Calculated properties

## amorphous Ga-Zn oxide (Ga:Zn = 1:2), Zn atom (bonded to 4 O; 3.68 Å from the defect) at an O vacancy holding one H (charge -1; as H on metal; the missing O was bonded to 1 Ga and 2 Zn; nearest metals Zn at 1.3 Å, Zn at 2.0 Å, Ga at 2.7 Å, Ga at 3.2 Å and Ga at 3.4 Å)
r²SCAN results
remark: such values missed their lab check; a learned potential made the glass; metals trap two of the electrons, and in HSE06 such forms are almost never as stable as charge +1
electric quadrupole interaction constant C_Q(⁶⁷Zn): 19.6 MHz
EFG asymmetry parameter η: 0.52

## In-Zn-O in the amorphous phase (In:Zn at. ratio 1:5), Zn atom (bonded to 4 O at 1.93 to 2.07 Å), quenched structure 6, no defects
LAK on r²SCAN geometries results
remark: such values missed their lab check; a learned potential made the glass; the sign means little, as η is near 1
electric quadrupole interaction constant C_Q(⁶⁷Zn): -21.1 MHz

## In-Zn-O in the amorphous phase (In:Zn at. ratio 1:1), Zn atom (bonded to 5 O; to 4 O without the defect; 3.45 Å from the defect) at an O vacancy with one H 4.6 Å away (charge -1; as H on metal; the missing O was bonded to 3 In and 1 Zn; the metals nearest to the vacant site are In at 1.7 Å, In at 2.3 Å, In at 2.5 Å, In at 2.5 Å and Zn at 3.5 Å)
HSE06 on r²SCAN geometries results
remark: such values missed their lab check; a learned potential made the glass; it may ionize in a larger cell; metals trap two of the electrons, and in HSE06 such forms are almost never as stable as charge +1
electric quadrupole interaction constant C_Q(⁶⁷Zn): -8.9 MHz

## amorphous In-Ga-Zn-O (In:Ga:Zn = 1:3:6), Zn atom (bonded to 5 O; 2.51 Å from the defect) at two interstitial H from a split H2 (charge 0; as one H on metal and a hydroxyl; the metals nearest to either H are Zn at 1.7 Å, Zn at 1.8 Å, Ga at 2.3 Å, Zn at 2.5 Å and In at 2.7 Å)
LAK on r²SCAN geometries results
remark: such values missed their lab check; a learned potential made the glass; the sign means little, as η is near 1
electric quadrupole interaction constant C_Q(⁶⁷Zn): -8.9 MHz

## Ga-Zn-O in the amorphous phase (Ga:Zn at. ratio 1:5), Zn atom (bonded to 4 O; 3.13 Å from the defect) at an O vacancy (charge +2; the missing O was bonded to 1 Ga and 2 Zn; nearest metals Zn at 1.8 Å, Zn at 1.8 Å, Ga at 2.9 Å, Zn at 3.1 Å and Zn at 3.5 Å)
LAK on r²SCAN geometries results
remark: such values missed their lab check; a learned potential made the glass
electric quadrupole interaction constant C_Q(⁶⁷Zn): -19.1 MHz

## In-Zn-O in the amorphous phase (In:Zn at. ratio 1:2), Zn atom (bonded to 4 O; 3.83 Å from the defect) at an O vacancy with two H 4.3 Å away (charge 0; as two H on metals; the missing O was bonded to 4 In; the metals nearest to the vacant site are In at 2.2 Å, In at 2.7 Å, In at 2.7 Å, In at 2.9 Å and Zn at 3.0 Å)
HSE06 on r²SCAN geometries results
remark: such values missed their lab check; a learned potential made the glass; includes a lasting rearrangement of the glass; the sign means little, as η is near 1
electric quadrupole interaction constant C_Q(⁶⁷Zn): 14.3 MHz

## amorphous In-Ga-Zn oxide (In:Ga:Zn = 2:1:3), Zn atom (bonded to 4 O; to 5 O without the defect; 2.51 Å from the defect) at an O vacancy holding two H (charge +2; as one H on metal and a hydroxyl; the missing O was bonded to 2 In and 2 Zn; nearest metals In at 2.1 Å, In at 2.2 Å, Zn at 2.6 Å, Zn at 3.1 Å and Zn at 3.2 Å)
r²SCAN results
remark: such values missed their lab check; a learned potential made the glass
electric quadrupole interaction constant C_Q(⁶⁷Zn): -15.8 MHz
EFG asymmetry parameter η: 0.43

## In-Zn-O in the amorphous phase (In:Zn at. ratio 1:3), Zn atom (bonded to 4 O at 1.91 to 1.97 Å), quenched structure 7, no defects
LAK on r²SCAN geometries results
remark: such values missed their lab check; a learned potential made the glass
electric quadrupole interaction constant C_Q(⁶⁷Zn): -15.7 MHz